Calculated properties

| Compound | Space group | Case | Method | Remark | Result |
|---|---|---|---|---|---|
| Mg2HgZnSeTe3 | Amm2 | - | DFT-PBEsol | - | electron band mass 0.07 m_e |
| Sc4CAs2 | I4/mmm | - | DFT (r2SCAN) | - | formation energy per atom -1.14 eV per atom |
| Ni2HfSi2 | I4/mmm | - | DFT (r2SCAN) | - | volume 13.3 Å³ per atom |
| Fe5NbHf4 | P4/mmm | spins alternating (100) planes | DFT-PBEsol | - | mass density 12.36 g/cc; mean nearest-neighbour distance 2.655 angstrom |
| TaK2I6 | Fm-3m | - | DFT (r2SCAN) | - | calculated band-gap energy 0.00 eV |
| NbSeSH | R3m | - | DFT (LDA) | - | electron band mass 0.65 m_e |
| Nb2SnTe6 | C2/m | - | rVV10 | - | formation energy per atom -0.28 eV per atom |
| BiPt16P | C2/m | - | PET-OMat-S (machine-learned potential) | - | volume 16.2 Å³ per atom |
| rock-salt baria | - | +4.5% shear strain between [001] and [110] | DFT-PBEsol | - | E_strained − E_unstrained 4.595 meV atom⁻¹; tangential stress 1.563 GPa |
| NaGeBiTe3 | P3m1 | +1% uniaxial strain along [0001] | DFT (r2SCAN) | - | m_h* (harmonic average over directions) 0.458 m_e; E_strained − E_unstrained 0.350 meV atom⁻¹; uniaxial stress (tension positive) 0.379 GPa |
| BaMgAg5P2 | P4/mmm | - | DFT-PBEsol | - | volume 19.3 Å³ per atom |
| C12H12N2S2 | P-1 | - | rVV10 | doubtful | electron band mass 2.00 m_e |
| MoHf4 | R-3m | - | rev-vdW-DF2 | - | calculated band-gap energy 0.00 eV |
| ordered Al0.75Ga0.25O | C2 | +1% biaxial strain in the (001) plane | DFT (LDA) | doubtful | electron band mass 0.93 m_e |
| Sc2GeO5 | C2/c | +2% uniaxial strain along [010] | DFT (r2SCAN) | - | calculated minimum direct band gap 4.884 eV |
| PtNi4Ti5 | P4/mmm | - | EAM (force field) | doubtful: it relaxed to a cell whose proportions differ from the given one's by over 8% | volume 14.6 Å³ per atom |
| Sn4MgSr3Ba4 | Pm | - | r²SCAN0 | - | calculated minimum direct band gap 1.229 eV |
| SnCdCu2Te4 | Pmm2 | - | DFT (r2SCAN) | - | DOS within ~0.2 eV of E_F 0.069 states/eV per atom |
| ZnLi3Fe8Ge4 | I4/mmm | - | MACE-MPA-0 (machine-learned potential) | - | formation energy per atom 0.10 eV per atom |
| AlB2-type NbB2 | P6/mmm | - | DFT-PBEsol | - | volume 9.1 Å³ per atom |
| TaRuFeTl | F-43m | - | MACE-MPA-0 (machine-learned potential) | without LO-TO splitting | top zone-centre optical mode 187 cm^-1 |
| GaSc | Pnma | on the lattice of ScSi | DFT (r2SCAN) | - | mean nearest-neighbour distance 2.601 angstrom; average distance from the Ga site to its 2 nearest neighbors 2.446 angstrom |
| Ir2Si | I4/mmm | on the lattice of Pt2Si | DFT (r2SCAN) | - | DOS within ~0.2 eV of E_F 0.802 states/eV per atom; average Fermi velocity 6.623 10⁵ m/s; Voigt–Reuss–Hill shear modulus 57.17 GPa; Young's modulus E in the Hill approximation 157.9 GPa; elastic stiffness c11 310.8 GPa; elastic stiffness c12 277.4 GPa |
| strontium fluorotitanate (SrTiF6) | R-3m | - | DFT-PBEsol | - | frequency of the lowest Γ-point optical mode (negative values denote imaginary frequencies) -31.51 cm^-1 |